crystal, space group, system, functional, longest Pt–X distance (X = first-shell neighbor) [Å], strain component in the direction normal to (010) [%]
Pt5Rh, #65, +3% biaxial strain in the (010) plane, DFT-r2SCAN, 2.852, -4.043